First-principles data

At the PBEsol on HSE06 geometries level, a native Si interstitial in beta-SiC (S = 1/2 defect in 3C, Q = +3, ~C_3v) (remark: the cell is far too small for this state) shows a total spin-up minus spin-down population of the C atoms of 0.26 electrons and a total spin-up minus spin-down population of the Si atoms of 0.74 electrons.